Simulation summary

- Ca₄Ag₃PdZn₂ intermetallic (space group C2, No. 5): r2SCAN+SOC (remark: doubtful: it includes the strain energy of another functional's geometry) enthalpy of mixing ΔH_mix from the Immm end members Ca₂Pd₂Zn and Ca₂Ag₂Zn 7.03 meV atom⁻¹